crystal & space group & case & method & E_form [eV per atom] & lab value \\
\hline
orthorhombic Zr₂Re & Cmcm & NM calculation & r2SCAN meta-GGA & -0.2 & - \\
rhombohedral SiSe & R3̄m & - & r2SCAN+rVV10 & -0.2 & - \\
monoclinic Y₇Ge & P2₁/c & - & r2SCAN meta-GGA & -0.3 & - \\
Ir2S3 & Pbcn & - & r2SCAN+rVV10 & -0.5 & formation enthalpy = -234 kJ/mol \\
orthorhombic In₈GeTe₁₄ & P222₁ & - & r2SCAN+rVV10 & -0.4 & - \\
orthorhombic MnCoP₂ & Pmn2₁ & - & r2SCAN meta-GGA & -0.5 & - \\
KNaSiF6 & Pna21 & - & r2SCAN meta-GGA & -3.4 & - \\
AlHTe & P21/c & - & r2SCAN+rVV10 & -0.3 & - \\